Formula, Symmetry, System, Method, Remark, Result
rutile SnO2, P42/mnm, interstitial Co, r²SCAN, -, minimum Co–O interatomic distance in charge state +3 1.85 angstrom; minimum Co–O interatomic distance in charge state +2 1.91 angstrom
MgAl2O4 spinel, Fd-3m, Co on Al's site, r²SCAN, this charge state isn't settled, "minimum Co–O interatomic distance in charge state -2 2.17 angstrom; Co displacement from the ideal lattice site, charge state -2 0.00 angstrom"
wurtzite ZnO, P63mc, interstitial Co, r²SCAN, -, minimum Co–O interatomic distance in charge state +3 1.78 angstrom; minimum Co–O interatomic distance in charge state +2 2.00 angstrom; minimum Co–O interatomic distance in charge state +1 1.79 angstrom
sinoite (disilicon dinitride oxide), -, Co incorporated on the Si sublattice, DD-RSH-CAM, -, "minimum Co–O interatomic distance in charge state +3 1.72 angstrom; Co displacement from the ideal lattice site, charge state +3 1.03 angstrom; minimum Co–O interatomic distance in charge state +2 1.69 angstrom; Co displacement from the ideal lattice site, charge state +2 0.26 angstrom; minimum Co–O interatomic distance in charge state +1 1.72 angstrom; Co displacement from the ideal lattice site, charge state +1 0.27 angstrom"
wurtzite beryllium monoxide, "P6_3mc, No. 186", Co incorporated on the Be sublattice, DD-RSH-CAM, -, "minimum Co–O interatomic distance in charge state +2 1.81 angstrom; Co displacement from the ideal lattice site, charge state +2 0.03 angstrom; minimum Co–O interatomic distance in charge state +1 1.80 angstrom; Co displacement from the ideal lattice site, charge state +1 0.08 angstrom; minimum Co–O interatomic distance in charge state 0 1.88 angstrom; Co displacement from the ideal lattice site, charge state 0 0.03 angstrom"
tetragonal barium metatitanate, -, Co incorporated on the Ti sublattice, DD-RSH-CAM, the perfect host is probably unstable at 0 K, "minimum Co–O interatomic distance in charge state +3 1.75 angstrom; Co displacement from the ideal lattice site, charge state +3 0.57 angstrom; minimum Co–O interatomic distance in charge state +2 1.86 angstrom; Co displacement from the ideal lattice site, charge state +2 0.22 angstrom; minimum Co–O interatomic distance in charge state +1 1.89 angstrom; Co displacement from the ideal lattice site, charge state +1 0.23 angstrom"
monoclinic HfO2, P21/c, Co on Hf's site, r²SCAN, -, "minimum Co–O interatomic distance in charge state +1 1.76 angstrom; Co displacement from the ideal lattice site, charge state +1 0.34 angstrom; minimum Co–O interatomic distance in charge state -3 2.01 angstrom; Co displacement from the ideal lattice site, charge state -3 0.37 angstrom"